hybrid DFT (HSE06) predicts that Ga5AlPSb5 (No. 156) (remark: doubtful: it includes the strain energy of another functional's geometry) has a formation enthalpy of -0.2 eV atom⁻¹.

DFT (PBEsol) predicts that ScAuSe2 (No. 160) has a formation enthalpy of -1.0 eV atom⁻¹.

DFT (LDA) gives half-Heusler NbIrGe (No. 216) a formation enthalpy of -0.6 eV atom⁻¹.

DFT (PBEsol) predicts that CsNaWCl6 (No. 149) has a formation enthalpy of -1.3 eV atom⁻¹.

DFT (PBEsol) predicts that In2PBi (No. 156) has a formation enthalpy of 0.0 eV atom⁻¹.

Experiment gives MgTiO3 (geikelite, R-3) a formation enthalpy of -1572.8 kJ/mol (298.15 K). DFT (LDA) gives MgTiO3 (magnesium titanium trioxide) (No. 12) (remark: doubtful: it includes the strain energy of another functional's geometry) a formation enthalpy of -3.2 eV atom⁻¹.

TM predicts that CrGa2O4 (No. 164) (remark: doubtful: it includes the strain energy of another functional's geometry) has a formation enthalpy of -1.8 eV atom⁻¹.

DFT (r2SCAN) predicts that SrAu2GaSn (I-4m2) has a formation enthalpy of -0.6 eV atom⁻¹.

r²SCAN+SOC predicts that HfZrCN (I41md) has a formation enthalpy of -1.6 eV atom⁻¹.

OFR2 predicts that Cr2Pt3 (No. 139) (remark: doubtful) has a formation enthalpy of -0.2 eV atom⁻¹.

hybrid DFT (HSE06) gives NiZnTe (No. 216) (remark: doubtful: it includes the strain energy of another functional's geometry) a formation enthalpy of -0.3 eV atom⁻¹.

MACE-MPA-0 (machine-learned potential) gives RhCuAl2 (No. 123) a formation enthalpy of -0.7 eV atom⁻¹.

rMS-RPBEl gives cubic dititanium carbide a formation enthalpy of -0.7 eV atom⁻¹.

In experiments on SrCO3 (strontianite, Pnma), the formation enthalpy is -1218.7 kJ/mol (298 K). DFT (LDA) gives SrCO3 (R3m) a formation enthalpy of -2.6 eV atom⁻¹.

SCAN+rVV10 predicts that WMo3Se4Te4 (P3m1) has a formation enthalpy of -0.4 eV atom⁻¹.

WC predicts that Cs2NaZnF6 (No. 225) has a formation enthalpy of -2.4 eV atom⁻¹.

hybrid DFT (HSE06) predicts that YGaF6 (No. 225) (remark: doubtful: it includes the strain energy of another functional's geometry) has a formation enthalpy of -3.6 eV atom⁻¹.

DFT (r2SCAN) gives ordered MgS0.25Te0.75 (No. 160) a formation enthalpy of -1.2 eV atom⁻¹.

DFT (PBEsol) gives CuIrS2 (No. 166) a formation enthalpy of -0.3 eV atom⁻¹.

DFT (LDA) gives Ti2NiAl3 (No. 156) (remark: doubtful: it includes the strain energy of another functional's geometry) a formation enthalpy of -0.2 eV atom⁻¹.

DFT (r2SCAN) predicts that Mg2PbGeBi4 (No. 82) has a formation enthalpy of 0.0 eV atom⁻¹.

N12 gives InAuO2 (No. 194) a formation enthalpy of -1.0 eV atom⁻¹.

TM gives ScTi5 (No. 189) a formation enthalpy of 0.0 eV atom⁻¹.

PET-MAD-S 1.6 (machine-learned potential) gives ordered Mg0.2Zn0.8Se0.6Te0.4 (No. 160) a formation enthalpy of -0.9 eV atom⁻¹.

In experiments on K2O (Fm-3m), the formation enthalpy is -361.5 kJ/mol (298 K). DFT (LDA) gives K2O (dipotassium monoxide) (No. 62) (remark: doubtful: it includes the strain energy of another functional's geometry) a formation enthalpy of -1.3 eV atom⁻¹.

DFT (PBEsol) predicts that K2PtTe2 (Cmc21) has a formation enthalpy of -0.8 eV atom⁻¹.

PET-MAD-S 1.6 (machine-learned potential) predicts that Rb3CuI2 (No. 71) has a formation enthalpy of -1.0 eV atom⁻¹.

DFT (PBEsol) gives ordered MgNi2As0.5P1.5 (No. 38) a formation enthalpy of -0.5 eV atom⁻¹.

RPA@r²SCAN gives NaScRuH6 (No. 216) a formation enthalpy of -0.4 eV atom⁻¹.

PET-OMAD-S (machine-learned potential) predicts that In4LaY (F-43m) has a formation enthalpy of -0.5 eV atom⁻¹.

DFT (PBEsol) gives YZr2Rh (No. 99) a formation enthalpy of -0.4 eV atom⁻¹.

RPA@PBEsol gives Mn2AlSi (No. 123) (remark: doubtful: it includes the strain energy of another functional's geometry) a formation enthalpy of -0.2 eV atom⁻¹.